Simulation summary

When Cs3TmBi2Se6 in C2/m is calculated with r²SCAN+rVV10, the electron effective mass at 2° from the a axis is 0.31 m0, the electron effective mass along the b axis is 0.35 m0 and the electron m* at 2° relative to the a–b plane normal is 3.9 m0.

We ran r²SCAN on Sr$_{5}$(BO$_{3}$)$_{3}$F in Pnma and found that its conduction-band effective mass along a is 0.49 m0, its electron effective mass along the b axis is 0.56 m0 and its electron effective mass along [001] is 0.61 m0.

When C$_{44}$H$_{32}$ in P$\bar{1}$ is calculated with r²SCAN+rVV10, the effective electron mass along a direction 20° from [010] is 0.59 m0 and the electron effective mass at 9° from the a axis is 1.4 m0.

When Sr$_{2}$MgMoN$_{4}$ in Pmmn is calculated with r²SCAN, the conduction-band effective mass along a is 0.67 m0, the electron effective mass along the b axis is 0.87 m0 and the electron effective mass along [001] is 1.5 m0.

We ran r²SCAN+rVV10 on DyAgTe$_{2}$ in P$\bar{4}$2$_{1}$m and found that its in-plane (ab) electron effective mass is 0.72 m0 and its electron effective mass along [001] is 0.29 m0.

When Ag$_{2}$OsCl$_{4}$F$_{2}$ in C2/m is calculated with r²SCAN+rVV10, the electron effective mass along the b axis is 7.5 m0, the effective mass of electrons at an angle of 24° to [10$\bar{1}$] is 8.1 m0 and the effective mass of electrons at an angle of 10° to [101] is 22 m0.

When CaCd$_{2}$Br$_{6}$ in C2/m is calculated with r²SCAN+rVV10, the electron effective mass along the b axis is 0.33 m0, the electron m* at 13° relative to the a–b plane normal is 0.36 m0 and the electron effective mass at 13° from the a axis is 0.41 m0.

When KNa2GaI4 in P2/m is calculated with r²SCAN+rVV10, the electron effective mass along the b axis is 0.35 m0, the electron effective mass along [001] is 0.43 m0 and the m$_{e}$* (⊥ bc) is 1.9 m0.

We ran r²SCAN on NaSi$_{2}$O$_{4}$(OH)·H$_{2}$O in Fdd2 and found that its conduction-band effective mass along a is 0.51 m0, its electron effective mass along [001] is 0.51 m0 and its electron effective mass along the b axis is 0.51 m0.

We ran r²SCAN on Na$_{6}$CoSe$_{4}$ in P6$_{3}$mc and found that its in-plane (ab) electron effective mass is 5.2 m0 and its electron effective mass along [001] is 27 m0.

We ran r²SCAN on In$_{2}$Zr$_{3}$OF$_{12}$ in R$\bar{3}$m and found that its in-plane (ab) electron effective mass is 22 m0.

When YAgSe2 in Cm is calculated with r²SCAN, the effective mass of conduction electrons along a direction inclined 2° to the reciprocal lattice vector a* is 0.19 m0 and the effective electron mass m*$_{e}$ (⊥ to that direction) is 0.31 m0.

We ran r²SCAN+rVV10 on KPt$_{2}$Te$_{3}$ in R$\bar{3}$m and found that its in-plane (ab) electron effective mass is 0.25 m0 and its electron effective mass along [001] is 0.32 m0.

We ran r²SCAN+rVV10 on K$_{2}$ThGeTe$_{4}$ in P2/m and found that its electron effective mass along the b axis is 0.49 m0, its electron effective mass along [101] is 0.66 m0 and its effective mass of electrons at an angle of 5° to [10$\bar{1}$] is 19 m0.

We ran r²SCAN+U on KUCl$_{4}$ in C2/c and found that its electron effective mass along [001] is 0.11 m0.

We ran r²SCAN on Sr$_{2}$CmNbO$_{6}$ in P2$_{1}$/c and found that its electron effective mass along the b axis is 0.91 m0, its electron effective mass at 12° from the a axis is 1.2 m0 and its electron m* at 12° relative to the a–b plane normal is 1.5 m0.